Calculated properties

Within HSE06 on r²SCAN geometries, an O atom (bonded to 4 In; 2.96 Å from the defect) at an O vacancy (charge 0; the missing O was bonded to 2 In and 2 Zn; nearest metals In at 1.7 Å, In at 2.0 Å, Zn at 2.1 Å, Zn at 2.5 Å and In at 3.6 Å) in a-InZnO (In:Zn = 1:1) (remark: such values missed their lab check; a learned potential made the glass) is found to have a ¹⁷O QCC (C_Q) of 1.71 MHz.

An O atom (bonded to 1 Ga and 2 Zn at 1.82 to 1.92 Å) in amorphous Ga-Zn oxide (Ga:Zn = 1:1) (defect-free, quenched sample 5) was studied in r²SCAN (remark: such values missed their lab check; a learned potential made the glass), where its ¹⁷O QCC (C_Q) equals 5.27 MHz and its ηQ equals 0.53.

Within r²SCAN, an O atom (bonded to 3 In at 2.04 to 2.12 Å) (the lower in coupling of 2 such) in amorphous In-Zn oxide (In:Zn = 2:1) (defect-free, quenched sample 3) (remark: such values missed their lab check; a learned potential made the glass) is found to have a ¹⁷O QCC (C_Q) of 1.61 MHz and a ηQ of 0.72.

An O atom (bonded to 2 Ga and 1 Zn; 3.80 Å from the defect) at an O vacancy holding one H (charge -1; as H on metal; the missing O was bonded to 1 In, 1 Ga and 2 Zn; nearest metals Zn at 1.9 Å, Zn at 2.0 Å, Ga at 2.0 Å, In at 2.2 Å and Zn at 2.8 Å) in a-In–Ga–Zn–O with cation ratio In:Ga:Zn = 1:3:6 was studied in r²SCAN (remark: such values missed their lab check; a learned potential made the glass; it may ionize in a larger cell; metals trap two of the electrons, and in HSE06 such forms are almost never as stable as charge +1), where its ¹⁷O QCC (C_Q) equals 4.84 MHz and its ηQ equals 0.67.

An O atom (bonded to 3 Ga; 2.82 Å from the defect) at an O vacancy (charge 0; the missing O was bonded to 3 Ga; nearest metals Ga at 1.5 Å, Ga at 1.8 Å, Ga at 2.4 Å, Ga at 2.9 Å and In at 3.6 Å) in a-InGaO (In:Ga = 1:5) was studied in HSE06 on r²SCAN geometries (remark: such values missed their lab check; a learned potential made the glass), where its ¹⁷O QCC (C_Q) equals 5.23 MHz.

Within LAK on r²SCAN geometries, an O atom (bonded to 1 Ga and 2 Zn; 3.67 Å from the defect) at an O vacancy (charge +2; the missing O was bonded to 2 Ga and 1 Zn; nearest metals Ga at 1.9 Å, Zn at 2.2 Å, Zn at 3.3 Å, Zn at 3.5 Å and Zn at 3.5 Å) in a-GaZnO (Ga:Zn = 1:5) (remark: such values missed their lab check; a learned potential made the glass; includes a lasting rearrangement of the glass) is found to have a ¹⁷O QCC (C_Q) of 4.88 MHz.

An O atom (bonded to 3 In and 1 Zn at 2.03 to 2.39 Å) in a-InZnO (In:Zn = 5:1) (pristine structure from quench run 4) was studied in r²SCAN (remark: such values missed their lab check; a learned potential made the glass), where its ¹⁷O QCC (C_Q) equals 4.52 MHz and its ηQ equals 0.13.

An O atom (bonded to 3 Ga; 2.60 Å from the defect) at interstitial H (charge +1; as a hydroxyl; nearest metals Ga at 2.3 Å, Ga at 2.3 Å, Ga at 2.5 Å, Ga at 3.3 Å and Ga at 3.3 Å) in amorphous Ga-Zn oxide (Ga:Zn = 5:1) was studied in LAK on r²SCAN geometries (remark: such values missed their lab check; a learned potential made the glass), where its ¹⁷O QCC (C_Q) equals 5.49 MHz.

Within LAK on r²SCAN geometries, an O atom (bonded to 1 Ga and 3 Zn; 3.34 Å from the defect) at interstitial H (charge +1; as a hydroxyl; nearest metals Zn at 2.5 Å, Ga at 2.5 Å, Zn at 2.6 Å, Zn at 2.9 Å and Zn at 3.1 Å) in amorphous Ga-Zn oxide (Ga:Zn = 1:2) (remark: such values missed their lab check; a learned potential made the glass) is found to have a ¹⁷O QCC (C_Q) of -2.49 MHz.

An O atom (bonded to 1 Ga and 2 Zn; 2.91 Å from the defect) at interstitial H (charge -1; as H on metal; nearest metals Zn at 1.7 Å, In at 2.0 Å, In at 2.8 Å, Zn at 3.1 Å and Ga at 3.4 Å) in amorphous In-Ga-Zn oxide (In:Ga:Zn = 1:1:2) was studied in LAK on r²SCAN geometries (remark: such values missed their lab check; a learned potential made the glass; usually not the lowest form at this charge), where its ¹⁷O QCC (C_Q) equals 3.99 MHz.

Within LAK on r²SCAN geometries, an O atom (bonded to 1 Ga and 2 Zn; 3.09 Å from the defect) at interstitial H (charge -1; as a hydroxyl; nearest metals Ga at 2.4 Å, Ga at 2.4 Å, Ga at 2.6 Å, Ga at 2.9 Å and Ga at 3.0 Å) in a-GaZnO (Ga:Zn = 2:1) (remark: such values missed their lab check; a learned potential made the glass; metals trap two of the electrons; includes a lasting rearrangement of the glass) is found to have a ¹⁷O QCC (C_Q) of 4.87 MHz.

Within HSE06 on r²SCAN geometries, an O atom (bonded to 2 Ga and 1 Zn; to 3 Ga and 1 Zn without the defect; 2.84 Å from the defect) at interstitial H (charge -1; as a hydroxyl; nearest metals Ga at 2.3 Å, Zn at 2.5 Å, Zn at 2.8 Å, Ga at 2.9 Å and In at 2.9 Å) in amorphous In-Ga-Zn oxide (In:Ga:Zn = 2:3:1) (remark: such values missed their lab check; a learned potential made the glass; it may ionize in a larger cell; metals trap two of the electrons, and in HSE06 such forms are almost never as stable as charge +1) is found to have a ¹⁷O QCC (C_Q) of 3.90 MHz.